Simulation summary

KHS (space group Cmcm, orthorhombic), Sb on the S site, 1 in 8 by PET-OMat-S+D3(BJ) (machine-learned potential) (remark: doubtful: it relaxed to a cell whose proportions differ from the given one's by over 8%) -> energy of substitution 3.31 eV
NbZr6C7 (space group R-3m, rhombohedral), Mn on the Zr site (site 1 of 3), 1 in 18 by HSE (remark: doubtful: the cell isn't fully relaxed) -> energy of substitution 4.24 eV
chalcopyrite ZnGeAs2 (space group I-42d), Si substituting for Zn, 1 in 16 by r²SCAN (remark: doubtful) -> energy of substitution 2.13 eV
Ru6GeSi5 (space group Pmmm, orthorhombic), Ag on the Ru site (14-fold site), 1 in 12 by GGA-PBEsol -> energy of substitution 3.28 eV
ZnMg2Sb2 (space group P3m1, trigonal), Cd on the Zn site, 1 in 9 by GGA-PBEsol -> energy of substitution -0.11 eV
In3Pd3Mg (space group R-3m, rhombohedral), Pb on the In site, 1 in 12 by r²SCAN -> energy of substitution 0.82 eV
kyanite (Al2SiO5), Pt on the Al site (site 4 of 4), 1 in 8 by r²SCAN -> energy of substitution 8.84 eV
cubic Hf3N4, Bi on the Hf site, 1 in 12 by vdW-DF-cx (remark: doubtful: it includes the strain energy of another functional's geometry) -> energy of substitution 8.10 eV
WSc6Sb2 (space group P31m, trigonal), Mg on the Sc site (11-fold site), 1 in 18 by vdW-DF-cx (remark: doubtful: it includes the strain energy of another functional's geometry) -> energy of substitution 0.96 eV
CrMo2NbN4 (space group P3m1, trigonal), F on the N site (next to 6 Mo), 1 in 16 by MS0 (remark: doubtful: it includes the strain energy of another functional's geometry) -> energy of substitution 1.03 eV
Sr3Ga2Sn3 (space group P21/m), In substituting for Sn (9-fold site), 1 in 12 by MACE-MPA-0+D3(BJ) (machine-learned potential) -> energy of substitution 0.50 eV
ZrScF6 (space group Fm-3m, cubic), Hf on the Zr site, 1 in 4 by WC (remark: doubtful: it includes the strain energy of another functional's geometry) -> energy of substitution 0.02 eV
Al2Au8Mg (space group P-1, triclinic), Hg on the Al site, 1 in 6 by GGA-PBEsol -> energy of substitution 1.34 eV
Sc3As2Te (space group P6_3/mmc, hexagonal), Cl on the Te site, 1 in 8 by HSE (remark: doubtful: it includes the strain energy of another functional's geometry) -> energy of substitution 0.38 eV
NiCu6Al (space group P4/mmm), Au substituting for Cu (next to 2 Al, 8 Cu and 2 Ni), 1 in 24 by HSE (remark: doubtful: it includes the strain energy of another functional's geometry) -> energy of substitution -0.15 eV
Au3Ca4Sb (space group I4/mmm, tetragonal), Pt on the Au site (14-fold site), 1 in 12 by r²SCAN -> energy of substitution 0.12 eV